Compound & Symmetry & Method & Result \\
\hline
C6H4KN3O3S & P2_12_12_1 & r²SCAN+rVV10 & 2p-projected electron count per N site in the occupied bands 3.0; VBM-referenced center of mass of the occupied N 2p partial DOS -5.51 eV; 1s-projected electron count per H site in the occupied bands 0.7; VBM-referenced center of mass of the occupied H 1s partial DOS -5.80 eV; 3p-projected electron count per S site in the occupied bands 1.5; VBM-referenced center of mass of the occupied S 3p partial DOS -6.50 eV \\
intermetallic YbRe2 & P6_3/mmc & DFT (r2SCAN) & 5d-projected electron count per Yb site in the occupied bands 2.2; centroid of the occupied Yb 5d PDOS (E_F = 0) -2.47 eV; 4f-projected electron count per Yb site in the occupied bands 13.5; centroid of the occupied Yb 4f PDOS (E_F = 0) -0.51 eV; 5d-projected electron count per Re site in the occupied bands 5.9; centroid of the occupied Re 5d PDOS (E_F = 0) -2.62 eV \\
intermetallic SrMg2PtZn & I4mm & DFT (r2SCAN) & 5d-projected electron count per Pt site in the occupied bands 9.5; centroid of the occupied Pt 5d PDOS (E_F = 0) -3.14 eV; 3d-projected electron count per Zn site in the occupied bands 10; centroid of the occupied Zn 3d PDOS (E_F = 0) -7.44 eV \\
zinc palladium platinum oxide ZnPd2PtO6 & Cmmm & DFT (r2SCAN) & 2p-projected electron count per O site in the occupied bands 4.9; centroid of the occupied O 2p PDOS (E_F = 0) -4.84 eV \\